CsCl-type ScZn (110) surface, 7.0 Å film by GGA-PBEsol => specific surface energy 1.46 J m-2
HgRhF6 (space group R-3), Sb substituting for Hg, 1 in 4 by r²SCAN => lattice parameter a 5.145 Å, cell length c 14.73 Å, ⟨d⟩ from the doped site to its 6 NNs 2.193 Å, relative change in mean atomic volume 0.598 %
NTaW (space group P31m, #157), neutral nitrogen vacancy defect (site 1 of 2), 27-atom cell, from the pure elements by optB88-vdW (remark: doubtful: it includes the strain energy of another functional's geometry) => energy of formation 1.93 eV
ordered RbGaSe₁.₅S₀.₅ (space group P1, #1) by HSE06 => enthalpy of formation -1.09 eV atom⁻¹